First-principles data

Li₂MgGe₂Te₄ in R3̄m
functional: r2SCAN+rVV10
calculated minimum direct band gap: 1.58 eV

Ir7Al in Fm-3m
functional: r2SCAN meta-GGA
percentage of the positive CTE contribution offset by negative-Grüneisen modes at 300 K (r2SCAN): 0.00 %
αV/3 at 300 K (r2SCAN, full QHA): 7.3 ×10⁻⁶ K⁻¹
thermal stress σth per kelvin on Si (α from r2SCAN): 2.96 MPa/K